gas-phase reaction Rh(EtCp)(C2H4)2 → Rh(EtCp)(C2H4) + C2H4; ωB97M-V//PBE0-D3(BJ) (remark: not checked against measurements); bond dissociation enthalpy, ΔH_298 157.3 kJ/mol; Δ_rG (298 K, 1 bar) 106 kJ/mol; Δ_rG (500 K, 1 bar) 71 kJ/mol; Δ_rG (700 K, 1 bar) 37 kJ/mol